First-principles data

Co2Pt3Cd (space group P4/mmm) by DFT (r2SCAN) → bulk modulus 197 GPa
zirconium aluminum germanide Zr₃Al₆Ge (space group #65) by DFT (r2SCAN) → bulk modulus 101 GPa
intermetallic YTiNi₂ (space group #38), no spin by DFT (r2SCAN) → bulk modulus 90 GPa
Ba4IrO7 (space group P-1) by DFT (r2SCAN) → bulk modulus 78 GPa
Sr7Si21N32 (space group Cm) by DFT (r2SCAN) → bulk modulus 168 GPa
Ca8Au3Si12 (space group Amm2) by DFT (r2SCAN) → bulk modulus 70 GPa
Y₁₁ThTa₃TcO₂₈ (space group #3) by DFT (r2SCAN) → bulk modulus 157 GPa
erbium copper oxide ErCuO₂ (space group #166) by DFT (r2SCAN) → bulk modulus 137 GPa
intermetallic Ti₂Ni₃Pd₃ (space group #194) by DFT (r2SCAN) → bulk modulus 203 GPa
iron cobalt antimonide Fe₄CoSb₄ (space group #87) by DFT (r2SCAN) → bulk modulus 65 GPa
LaSc18Hf5N24 (space group I4/mmm) by DFT (r2SCAN) → bulk modulus 222 GPa
titanium iridium oxide Ti₃IrO (space group #63) by DFT (r2SCAN) → bulk modulus 207 GPa
CoTi2O2(PO4)2 (space group P21/c) by r2SCAN+U → bulk modulus 105 GPa
rubidium thorium iridium germanide RbThIr₃Ge₃ (space group #129) by r2SCAN+rVV10 → bulk modulus 35 GPa
Ta₄BC₃ (space group #221) by DFT (r2SCAN) → bulk modulus 321 GPa
Ni5AlP (space group P4/mmm) by DFT (r2SCAN) → bulk modulus 206 GPa